At the r²SCAN+SOC level, WNi3 (space group Pm-3m) shows an electronic density of states near the Fermi level (within about 0.2 eV) of 1.131 states/eV per atom, a highest spin magnetic moment among all atomic sites of 0.741 μB and a maximum on-site orbital magnetic moment (absolute value) of 0.125 μB.
At the r²SCAN level, NbRh2Hg (space group I4/mmm) ((001) plane strained biaxially by +1%) shows a lattice parameter a of 4.187 Å, a length of lattice vector c of 7.325 Å, a D_calc of 12.91 g cm⁻³, an average nearest-neighbour interatomic distance of 2.782 Å, a shortest center-to-vertex distance in the Nb coordination polyhedron of 2.782 Å and a longest center-to-vertex distance in the Nb coordination polyhedron of 2.961 Å.
At the r²SCAN level, InGaPSb (space group P3m1) (remark: doubtful) shows a lattice contribution to the c-axis thermal conductivity at room temperature of 7.956 W/m-K.
According to DD-RSH-CAM+SOC, Ba2Cu3AgO4 (space group C2/m) has a calculated smallest direct gap of 3.659 eV.